First-principles data

wurtzite Al0.75Sc0.25N with Ti on 18.8% of the cation sites and compensating vacancies on 6.25% of the cation sites, stress-free, one quasi-random Al24Sc12Ti9N48 cell
functional: HSE06 on r2SCAN+rVV10 geometries
remark: this method missed its lab check
theoretical band gap E$_{g}$ (counting any defect levels): 2.8 eV

180° domain wall on (010) in polar orthorhombic (Pca21) HfO$_{2}$, tetragonal-like pattern retained with a half-cell shift of the polar layers, biaxial strain of +2% normal to the polar axis
functional: HSE06 on r2SCAN+rVV10 geometries
remark: not checked against measurements
theoretical band gap E$_{g}$ (of a single domain, on the supercell's k-mesh): 6.1 eV
theoretical band gap E$_{g}$ (with the walls, on the supercell's k-mesh): 6.0 eV
valence band edge relative to the single-domain value: 0.09 eV
CBM shift with respect to the single domain: 0.01 eV